Task: estimate the HSE result for Al2PAs [F-43m] (remark: doubtful: it includes the strain energy of another functional's geometry).
Answer: ΔE vs. P-4m2 order 1.524 meV per atom

Q: What does rigid-ion Morse (force field) give for TiSi3O8 [#122] (ordered, space group I212121)?
A: The ΔE vs. P-4m2 order is -9.722 meV per atom.